First-principles data

PBEsol gives the BaAg9 (001) surface (space group C2/m, monoclinic) a specific surface energy of 0.7 J/m².

r²SCAN gives tetragonal perovskite lead titanium oxide a r2SCAN-BTE phonon thermal conductivity at 300 K, maximised over all directions of 6.66 W/m·K.

r²SCAN gives TiAl7 (space group P4/mmm, tetragonal) a shear modulus G of 48 GPa and a Young's modulus E of 125 GPa.

r²SCAN gives AcZrNbO6 (space group P-31c, trigonal) a shear modulus G of 53 GPa and a Young's modulus E of 140 GPa.

r²SCAN+D4 gives PtAl2V2Te7 (space group P3m1, trigonal) a maximum magnetic moment on an individual atom of 2.48 μB, a magnetisation μ_0M of 0.00 T and an E(lowest non-FM order) − E(FM) of -82 meV per magnetic atom.

r²SCAN predicts that Pt2ZnGa2 (space group P-3m1, trigonal) has an RMS Fermi velocity v_F,rms of 9.94 10⁵ m/s, an a-axis plasma energy ħω_p of 7.03 eV, a plasma frequency ω_p along b of 7.03 eV and a c-axis plasma frequency of 5.79 eV.

r²SCAN predicts that HfSbTe (space group Immm) has a theoretical density of 9.31 g/cm³, a decomposition energy ΔE_d (compound minus competing phases) of -2 meV atom⁻¹, an E_coh of 4.46 eV/atom and a DOS(E_F) of 0.16 per eV per atom.

r²SCAN predicts that CoFe2TeSe2 (space group Pmmn, orthorhombic) has a theoretical density of 5.36 g/cm³, a decomposition energy ΔE_d (compound minus competing phases) of 50 meV atom⁻¹ and an E_coh of 3.84 eV/atom.

r²SCAN+U, with HSE06's ε∞ gives Na6Mg3CrSi2O12 (space group P1, triclinic) a maximum piezoelectric voltage constant g_33 of 191.8 mV m/N, a max. k_t² of 11.0 %, a highest piezoelectric coupling k² for thickness-shear vibration of 20.2 % and a (e31,f²/ε)_max of 15.8 GPa.

r²SCAN gives Ir4Ge3Sb6Te3 (space group R-3, rhombohedral) a cell volume per atom of 24 Å³ per atom.

r²SCAN gives Ga3Al7Se15 (space group Cc, monoclinic) a theoretical density of 4.15 g/cm³, a decomposition energy ΔE_d (compound minus competing phases) of 3 meV atom⁻¹ and an E_coh of 3.78 eV/atom.

Boltzmann equation in PET-MAD, on a structure that the potential relaxed and DFT didn't gives magnesium zirconium trioxide (space group R-3, rhombohedral) (temperature: 300) a κ_C/(κ_P + κ_C) at 300 K (phonon BTE, ML potential) of 5.75 %, a four-phonon scattering fraction for heat-carrying phonons at 300 K (BTE, MLIP) of 4.5 %, a mean free path above which phonons carry half of the heat at 300 K (Boltzmann transport, machine-learned potential) of 42.3 nm, an aa component of the lattice thermal conductivity tensor at 300 K (phonon Boltzmann equation, ML interatomic potential) of 8.59 W/m·K, a κ_ph,b (300 K, MLIP + BTE) of 8.59 W/m·K and a MLIP-based BTE lattice thermal conductivity along c at 300 K of 8.85 W/m·K.

r²SCAN+U gives copper(II) metavanadate (space group P-1, triclinic) a theoretical density of 3.96 g/cm³ and a decomposition energy ΔE_d (compound minus competing phases) of -3 meV atom⁻¹.

r²SCAN gives Mg3GeSe4 (space group Cmmm, orthorhombic) a ΔH_f of -1.1 eV/atom.

r²SCAN+rVV10 predicts that Cs2NaNi3RhTe6 (space group R-3m, rhombohedral) has a theoretical density of 5.95 g/cm³, a decomposition energy ΔE_d (compound minus competing phases) of 54 meV atom⁻¹ and an E_coh of 3.52 eV/atom.

r²SCAN predicts that La3Ag3Bi4 (space group I-43d, cubic) has a shear modulus G of 33 GPa and a Young's modulus E of 84 GPa.

isotropic Eliashberg theory in r²SCAN predicts that ZrNbCu (space group P4/nmm, tetragonal) (spin-orbit: if heavy) has a T_c (isotropic Migdal–Eliashberg) of 4.6 K.

r²SCAN with the gap of HSE06, with independent particles predicts that LiBa4AgRe2N8 (space group Pm, monoclinic) has an extinction coefficient k of the film at 193 nm of 1.24 and a film refractive index at 193 nm of 2.21.

r²SCAN predicts that YNb3O6 (space group P6_322, hexagonal) has a static dielectric constant ε_0 of 12.

r²SCAN predicts that RuIr2ZnGa2Ge2 (space group Pnn2, orthorhombic) has a theoretical density of 11.61 g/cm³ and an E_coh of 4.80 eV/atom.

HSE06 with spin-orbit coupling gives CsBi(CO3)2 (space group P-1, triclinic) a valley splitting Δ_v of the valence band edge at the HSE06 level of 0.000 meV, a Rashba-like share of the spin pattern at the bottom of the conduction band (HSE06 hybrid functional) of 0.00 % and a Rashba-like share of the spin pattern at the top of the valence band (HSE06 hybrid functional) of 0.00 %.

HSE06 predicts that titanium(II) bromide (space group P6_3/mmc, hexagonal) has a calculated smallest direct gap of 1.59 eV.

r²SCAN+rVV10 gives BaAu2S2 (space group I4_1/amd, tetragonal) (temperature: 300) a κ_L,c(300 K) from DFT (r2SCAN) + phonon BTE of 0.98 W/m·K.

HSEsol gives Li2CaSi4S4 (space group P-3m1, trigonal) a calculated smallest direct gap of 1.47 eV, a theoretical density of 2.22 g/cm³ and a decomposition energy ΔE_d (compound minus competing phases) of 100 meV atom⁻¹.